[r2SCAN+rVV10] trisilylamine adsorbed on Si(100)-(2×1), with one NH2 and one H on each dimer, and every NH2 on the same side of the row, coverage 0.85 per nm², intact: shortest nonbonded distance from adsorbate Si to surface N = 3.00 Å, largest change in Si-N bond length on adsorption = 0.018 Å